Computed values

Calculations on β-CrAsO₄ with r2SCAN+U yield a constant-volume specific heat (Cv, 298 K) of 0.542 J/g·K. Calculations on Zn2GaV3O8 (R-3) with r2SCAN+U yield a constant-volume specific heat (Cv, 298 K) of 0.544 J/g·K.